crystal	case	theory	remark	ground-state q$_{Bader}$(Ru) [e]	Bader charge on core-ionised Ru, counting the hole's positive charge [e]
pristine Ru(0001)	surface Ru atom (bonded to 9 Ru, and to N of the adsorbate; 0.4 Å above the adsorbate-free surface's top heavy atom) beside reacted NF3 (split into N (on Ru) and 3 × F (on Ru)), adsorption density 0.99 nm⁻²	r2SCAN on r2SCAN+rVV10 geometries	other products may be lower	0.41	0.04
clean RuAl(110) surface	surface Ru atom (bonded to 6 Al and 4 Ru, and to Cl of the adsorbate; level with the adsorbate-free surface's top heavy atom) beside intact adsorbed WOCl4, adsorption density 1.00 nm⁻²	r2SCAN on r2SCAN+rVV10 geometries	at best metastable, as a reacted form is lower	-1.51	-1.39